At the scalar-relativistic LDA level, a free pair of neutral argon and cesium atoms (lowest potential curve found, separated-atom asymptote set to zero) (remark: not checked against measurements) shows an energy relative to the separated atoms at R = 1.2 Å of 92.44 eV, an energy relative to the separated atoms at R = 1.3 Å of 65.49 eV, an energy relative to the separated atoms at R = 1.4 Å of 47.35 eV, an energy relative to the separated atoms at R = 1.5 Å of 34.34 eV, an energy relative to the separated atoms at R = 1.6 Å of 25.10 eV and an energy relative to the separated atoms at R = 1.8 Å of 13.41 eV.
According to scalar-relativistic MP2, a free pair of neutral beryllium and neon atoms (lowest potential curve found, separated-atom asymptote set to zero) (remark: not checked against measurements) has an energy relative to the separated atoms at R = 0.05 Å of 8352.6 eV, an energy relative to the separated atoms at R = 0.07 Å of 5366.2 eV, an energy relative to the separated atoms at R = 0.1 Å of 3236.2 eV, an energy relative to the separated atoms at R = 0.125 Å of 2290.2 eV, an energy relative to the separated atoms at R = 0.15 Å of 1687.8 eV and an energy relative to the separated atoms at R = 0.2 Å of 995.5 eV.
At the scalar-relativistic Hartree-Fock level, a free pair of neutral bromine and platinum atoms (lowest potential curve found, separated-atom asymptote set to zero) (remark: not checked against measurements; lacks spin-orbit coupling, which matters here) shows an energy relative to the separated atoms at R = 1.8 Å of 3.667 eV, an energy relative to the separated atoms at R = 2 Å of -0.008 eV and an energy relative to the separated atoms at R = 2.2 Å of -1.386 eV.
At the scalar-relativistic r2SCAN level, a free pair of neutral ruthenium and platinum atoms (lowest potential curve found, separated-atom asymptote set to zero) (remark: not checked against measurements; lacks spin-orbit coupling, which matters here) shows an energy relative to the separated atoms at R = 1.8 Å of 0.883 eV, an energy relative to the separated atoms at R = 2 Å of -2.782 eV and an energy relative to the separated atoms at R = 2.2 Å of -3.774 eV.
According to scalar-relativistic r2SCAN, an isolated pair of neutral Mg atoms (lowest electronic state found, relative to the separate atoms) (remark: not checked against measurements) has an energy relative to the separated atoms at R = 0.1 Å of 10771.6 eV, an energy relative to the separated atoms at R = 0.125 Å of 7567.3 eV, an energy relative to the separated atoms at R = 0.15 Å of 5596.6 eV, an energy relative to the separated atoms at R = 0.2 Å of 3345.8 eV, an energy relative to the separated atoms at R = 0.25 Å of 2125.3 eV and an energy relative to the separated atoms at R = 0.3 Å of 1408.4 eV.
According to scalar-relativistic CCSD(T), a free pair of neutral carbon and lutetium atoms (lowest potential curve found, separated-atom asymptote set to zero) (remark: not checked against measurements; less sure, as one determinant describes the pair poorly) has an energy relative to the separated atoms at R = 1.3 Å of 7.149 eV.
At the scalar-relativistic LDA level, an isolated pair of neutral Y and Hg atoms (lowest electronic state found, relative to the separate atoms) (remark: not checked against measurements) shows an energy relative to the separated atoms at R = 0.8 Å of 690.4 eV, an energy relative to the separated atoms at R = 0.9 Å of 421.1 eV, an energy relative to the separated atoms at R = 1 Å of 262.7 eV, an energy relative to the separated atoms at R = 1.1 Å of 168.0 eV, an energy relative to the separated atoms at R = 1.2 Å of 109.6 eV and an energy relative to the separated atoms at R = 1.3 Å of 72.52 eV.
According to scalar-relativistic ωB97M-V, an isolated pair of neutral Se and Hf atoms (lowest electronic state found, relative to the separate atoms) (remark: not checked against measurements) has an energy relative to the separated atoms at R = 0.8 Å of 495.2 eV and an energy relative to the separated atoms at R = 0.9 Å of 305.3 eV.
According to scalar-relativistic r2SCAN, a free pair of neutral beryllium and cadmium atoms (lowest potential curve found, separated-atom asymptote set to zero) (remark: not checked against measurements) has an energy relative to the separated atoms at R = 0.9 Å of 59.85 eV, an energy relative to the separated atoms at R = 1 Å of 38.67 eV, an energy relative to the separated atoms at R = 1.1 Å of 25.81 eV, an energy relative to the separated atoms at R = 1.2 Å of 17.67 eV, an energy relative to the separated atoms at R = 1.3 Å of 12.31 eV and an energy relative to the separated atoms at R = 1.4 Å of 8.656 eV.
According to scalar-relativistic MP2, an isolated pair of neutral V and As atoms (lowest electronic state found, relative to the separate atoms) (remark: not checked against measurements) has an energy relative to the separated atoms at R = 2 Å of -1.105 eV.
At the scalar-relativistic CCSD(T) level, a free pair of neutral neon and niobium atoms (lowest potential curve found, separated-atom asymptote set to zero) (remark: not checked against measurements) shows an energy relative to the separated atoms at R = 0.3 Å of 3180.0 eV, an energy relative to the separated atoms at R = 0.35 Å of 2166.7 eV, an energy relative to the separated atoms at R = 0.4 Å of 1538.0 eV, an energy relative to the separated atoms at R = 0.45 Å of 1128.6 eV, an energy relative to the separated atoms at R = 0.5 Å of 843.8 eV and an energy relative to the separated atoms at R = 0.6 Å of 471.8 eV.
At the scalar-relativistic CCSD(T) level, a free pair of neutral oxygen and krypton atoms (lowest potential curve found, separated-atom asymptote set to zero) (remark: not checked against measurements) shows an energy relative to the separated atoms at R = 1 Å of 42.91 eV, an energy relative to the separated atoms at R = 1.1 Å of 24.75 eV, an energy relative to the separated atoms at R = 1.2 Å of 14.26 eV, an energy relative to the separated atoms at R = 1.3 Å of 8.250 eV, an energy relative to the separated atoms at R = 1.4 Å of 4.857 eV and an energy relative to the separated atoms at R = 1.5 Å of 2.985 eV.
According to scalar-relativistic LDA, a free pair of neutral tin and tungsten atoms (lowest potential curve found, separated-atom asymptote set to zero) (remark: not checked against measurements; lacks spin-orbit coupling, which matters here) has an energy relative to the separated atoms at R = 1.1 Å of 178.6 eV, an energy relative to the separated atoms at R = 1.2 Å of 116.4 eV, an energy relative to the separated atoms at R = 1.3 Å of 75.94 eV, an energy relative to the separated atoms at R = 1.4 Å of 49.32 eV, an energy relative to the separated atoms at R = 1.5 Å of 31.49 eV and an energy relative to the separated atoms at R = 1.6 Å of 19.73 eV.
According to scalar-relativistic r2SCAN, an isolated pair of neutral S and Cs atoms (lowest electronic state found, relative to the separate atoms) (remark: not checked against measurements) has an energy relative to the separated atoms at R = 0.25 Å of 9117.3 eV, an energy relative to the separated atoms at R = 0.3 Å of 6063.4 eV, an energy relative to the separated atoms at R = 0.35 Å of 4094.4 eV, an energy relative to the separated atoms at R = 0.4 Å of 2870.8 eV, an energy relative to the separated atoms at R = 0.45 Å of 2088.1 eV and an energy relative to the separated atoms at R = 0.5 Å of 1568.0 eV.
According to scalar-relativistic MP2, a free pair of neutral cobalt and zinc atoms (lowest potential curve found, separated-atom asymptote set to zero) (remark: not checked against measurements; less sure, as one determinant describes the pair poorly) has an energy relative to the separated atoms at R = 1.3 Å of 22.99 eV.
At the scalar-relativistic PBE0 level, a free pair of neutral neon and vanadium atoms (lowest potential curve found, separated-atom asymptote set to zero) (remark: not checked against measurements) shows an energy relative to the separated atoms at R = 0.9 Å of 69.20 eV, an energy relative to the separated atoms at R = 1 Å of 46.36 eV, an energy relative to the separated atoms at R = 1.1 Å of 30.30 eV, an energy relative to the separated atoms at R = 1.2 Å of 19.39 eV, an energy relative to the separated atoms at R = 1.3 Å of 12.33 eV and an energy relative to the separated atoms at R = 1.4 Å of 7.896 eV.
According to scalar-relativistic Hartree-Fock, a free pair of neutral xenon and gold atoms (lowest potential curve found, separated-atom asymptote set to zero) (remark: not checked against measurements) has an energy relative to the separated atoms at R = 2.6 Å of 0.896 eV and an energy relative to the separated atoms at R = 2.8 Å of 0.560 eV.
According to scalar-relativistic ωB97M-V, an isolated pair of neutral Ne and In atoms (lowest electronic state found, relative to the separate atoms) (remark: not checked against measurements) has an energy relative to the separated atoms at R = 0.5 Å of 973.6 eV, an energy relative to the separated atoms at R = 0.6 Å of 550.1 eV, an energy relative to the separated atoms at R = 0.7 Å of 329.7 eV, an energy relative to the separated atoms at R = 0.8 Å of 208.2 eV, an energy relative to the separated atoms at R = 0.9 Å of 136.2 eV and an energy relative to the separated atoms at R = 1 Å of 88.78 eV.
According to scalar-relativistic PBE0, a free pair of neutral boron and bromine atoms (lowest potential curve found, separated-atom asymptote set to zero) (remark: not checked against measurements) has an energy relative to the separated atoms at R = 0.4 Å of 756.0 eV, an energy relative to the separated atoms at R = 0.45 Å of 545.7 eV, an energy relative to the separated atoms at R = 0.5 Å of 401.7 eV, an energy relative to the separated atoms at R = 0.6 Å of 231.8 eV, an energy relative to the separated atoms at R = 0.7 Å of 143.5 eV and an energy relative to the separated atoms at R = 0.8 Å of 91.54 eV.
At the scalar-relativistic r2SCAN level, a free pair of neutral molybdenum and osmium atoms (lowest potential curve found, separated-atom asymptote set to zero) (remark: not checked against measurements) shows an energy relative to the separated atoms at R = 0.35 Å of 10659.8 eV, an energy relative to the separated atoms at R = 0.4 Å of 7309.5 eV, an energy relative to the separated atoms at R = 0.45 Å of 5098.7 eV, an energy relative to the separated atoms at R = 0.5 Å of 3597.2 eV, an energy relative to the separated atoms at R = 0.6 Å of 1924.1 eV and an energy relative to the separated atoms at R = 0.7 Å of 1103.2 eV.
According to scalar-relativistic PBE0, a free pair of neutral phosphorus and lutetium atoms (lowest potential curve found, separated-atom asymptote set to zero) (remark: not checked against measurements) has an energy relative to the separated atoms at R = 1.2 Å of 48.24 eV, an energy relative to the separated atoms at R = 1.3 Å of 30.81 eV, an energy relative to the separated atoms at R = 1.4 Å of 19.79 eV, an energy relative to the separated atoms at R = 1.5 Å of 12.50 eV, an energy relative to the separated atoms at R = 1.6 Å of 7.370 eV and an energy relative to the separated atoms at R = 1.8 Å of 1.064 eV.
At the scalar-relativistic LDA level, a free pair of neutral calcium and platinum atoms (lowest potential curve found, separated-atom asymptote set to zero) (remark: not checked against measurements) shows an energy relative to the separated atoms at R = 0.7 Å of 666.9 eV, an energy relative to the separated atoms at R = 0.8 Å of 388.0 eV and an energy relative to the separated atoms at R = 0.9 Å of 231.0 eV.
At the scalar-relativistic CCSD(T) level, a free pair of neutral chlorine and calcium atoms (lowest potential curve found, separated-atom asymptote set to zero) (remark: not checked against measurements) shows an energy relative to the separated atoms at R = 1.1 Å of 57.42 eV, an energy relative to the separated atoms at R = 1.2 Å of 39.87 eV, an energy relative to the separated atoms at R = 1.3 Å of 28.11 eV, an energy relative to the separated atoms at R = 1.4 Å of 19.04 eV, an energy relative to the separated atoms at R = 1.5 Å of 12.13 eV and an energy relative to the separated atoms at R = 1.6 Å of 7.116 eV.
At the scalar-relativistic PBE0 level, a free pair of neutral carbon and arsenic atoms (lowest potential curve found, separated-atom asymptote set to zero) (remark: not checked against measurements) shows an energy relative to the separated atoms at R = 0.9 Å of 52.58 eV, an energy relative to the separated atoms at R = 1 Å of 30.51 eV, an energy relative to the separated atoms at R = 1.1 Å of 16.05 eV, an energy relative to the separated atoms at R = 1.2 Å of 6.865 eV, an energy relative to the separated atoms at R = 1.3 Å of 1.265 eV and an energy relative to the separated atoms at R = 1.4 Å of -1.946 eV.